monoclinic GdNa9S12Si4 (C2, no. 5)
functional: r2SCAN shifted to the HSE06 gap
long-wavelength refractive index: 2.02
high-frequency dielectric constant: 4.09
refractive index at 589 nm: 2.08
long-wavelength refractive-index anisotropy: 0.085
589 nm birefringence: 0.093
νd: 24

Mg2Ni2Cu (P4/mbm)
functional: DFT-r2SCAN
width of the photon-energy range with hyperbolic dispersion: 0.05 eV
average interband ε₂ between 800 and 2500 nm: 30

tetragonal AsRh4Sn3Sr2 (P-4m2, no. 115)
functional: DFT-r2SCAN
stiffness coefficient c11: 145 GPa
stiffness coefficient c12: 75.1 GPa
stiffness coefficient c13: 86.3 GPa
stiffness coefficient c33: 136 GPa
stiffness coefficient c44: 33.7 GPa
stiffness coefficient c66: 28.8 GPa

CaScAu4 (P4/mmm)
functional: DFT-r2SCAN
calculated fundamental gap including spin–orbit effects: 0.00 eV

triclinic Cl4LiNi (P-1, no. 2)
functional: r2SCAN+U+rVV10
Néel temperature TN: 29 K
mean-field critical temperature: 37 K
Curie–Weiss temperature: -4.0 K
magnon bandwidth: 24 meV
maximum spin-wave velocity: 8.6 km/s
magnon velocity (minimum): 5.1 km/s

Zn2WO4 (C2/c)
functional: r2SCAN+U
avg. Bader vol. (Zn): 16.0 Å3
avg. Bader vol. (W): 9.2 Å3
avg. Bader vol. (O): 13.1 Å3

cubic O6PuRa2Y (Fm-3m, no. 225)
functional: DFT-r2SCAN
total magnetic moment per atom: 0.00 μ_B/atom

orthorhombic Nb2Si6V (C222, no. 21)
functional: DFT-r2SCAN
compression modulus: 183 GPa

tetragonal MgNiPt2 (P4/mmm, no. 123)
functional: DFT-r2SCAN
shortest Mg–Pt distance: 2.68 Å
shortest Ni–Pt distance: 2.68 Å

orthorhombic Pd3PtV2 (Pmm2, no. 25)
functional: DFT-r2SCAN
DOS at the Fermi level: 0.59 per eV per atom

monoclinic Br6NpRb2Tl (P21/c, no. 14)
functional: r2SCAN+rVV10
valence-band effective DOS at 300 K: 5.1e+20 cm⁻³
spacing between the uppermost valence band and the next one of like spin: 0.00 eV
separation of the valence-band edges of the two spin channels: 1.58 eV

trigonal O6SiSrTe (P-31c, no. 163)
functional: DFT-r2SCAN
avg. Bader vol. (Sr): 17.5 Å3
avg. Bader vol. (Si): 2.6 Å3
avg. Bader vol. (Te): 8.6 Å3
avg. Bader vol. (O): 14.5 Å3